DFT results

compound & symmetry & case & experimental value & functional & remark & E_surf [J/m2] \\
\hline
Li2MgGa4 & P63/mmc & (10-10) surface & - & r2SCAN & - & 0.76 \\
AuCu3-type ScIn3 & - & (221) face & - & r2SCAN & - & 0.76 \\
ZnInPS & R3m, No. 160 & (01-18) face & - & r2SCAN & - & 0.58 \\
Na4Li(CN2)2(N3) & I4/mmm, No. 139 & (100) face & - & r2SCAN & - & 0.61 \\
TiB2O5 & Amm2, No. 38 & (120) face & - & r2SCAN & - & 0.41 \\
indium arsenide & - & (311) face & InAs (F-43m): surface energy 0.43 J/m² (single crystal, (110) face, indentation) & r2SCAN+rVV10 & - & 0.85 \\
MoB2S4 & R3m, No. 160 & (0001) face & - & r2SCAN+rVV10 & - & 0.18 \\
calcium nickel nitride & P42/mmc, No. 131 & (103) face, spin polarization neglected & - & r2SCAN & - & 1.54 \\
Hf2B2C & P63/mmc, No. 194 & (10-14) face & - & r2SCAN & - & 3.01 \\
ThPtSb3 & Pbcm, No. 57 & (101) face & - & r2SCAN & - & 0.71 \\
BaSn4 & Cmcm, No. 63 & (041) face & - & r2SCAN & perhaps lowered by a distortion & 0.39 \\
Ru2TiGe & Fm-3m & (110) surface & - & r2SCAN & - & 2.42 \\
Au2InAlTe4 & I-4, No. 82 & (101) face & - & r2SCAN & - & 0.19 \\
Y4ZrRh2N & C2/c & (311) surface & - & PBEsol & - & 1.40 \\
DyAlB4 & Cmmm, No. 65 & (221) face & - & r2SCAN & - & 2.00 \\
Y3C2Cl & P-3m1, No. 164 & (0001) face & - & r2SCAN & may be polar & 0.98 \\
LuTiTaO6 & P21/c, No. 14 & (131) face & - & r2SCAN & - & 1.33 \\
MnRuSn & Pnma & (201) surface & - & r2SCAN & - & 1.28 \\
RhInP & F-43m, No. 216 & (331) face & - & r2SCAN & perhaps lowered by a distortion & 0.25 \\
Ti2MoC2O & P63/mmc, No. 194 & (10-10) face & - & PBEsol & - & 2.07 \\
MgGa6Al5Nb3O24 & Cm, No. 8 & (10-1) face & - & r2SCAN & - & 1.15 \\
Sc2InS4 & Fd-3m, No. 227 & (311) face & - & r2SCAN & - & 0.47 \\
Sn2GeSi & I-42d, No. 122 & (116) face & - & r2SCAN & may be polar & 0.93 \\
OsBe & P-6m2, No. 187 & (11-21) face & - & r2SCAN & - & 2.36 \\
MnFeNi2B3 & Pnma & (111) surface & - & r2SCAN & - & 2.66 \\
Ir3InB & Pm-3m, No. 221 & (110) face & - & r2SCAN & - & 1.91 \\
CaSnTe2 & C2/m & (101) surface & - & r2SCAN+rVV10 & - & 0.36 \\
SiPF7 & P1, No. 1 & (100) face & - & r2SCAN+rVV10 & - & 0.10 \\
Te5S & C2, No. 5 & (11-1) face & - & r2SCAN & - & 0.14 \\
CuZnS2 & I-42d, No. 122 & (110) face & - & r2SCAN & - & 0.55 \\
RuAsSe & P21/c, No. 14 & (100) face & - & r2SCAN+rVV10 & - & 1.09 \\
Fe8Sn & R-3, No. 148 & (02-21) face & - & r2SCAN & - & 2.14 \\